First-principles data

* In6Ga2Te5SeS2 (Cm, No. 8): MACE-MPA-0+D3(BJ) (machine-learned potential) ΔH_f -0.37 eV atom⁻¹